Simulation summary

Task: estimate the HSE06 hybrid DFT result for Mg3SSe2 [Immm].
Answer: cell volume per atom 19.3 Å^3/atom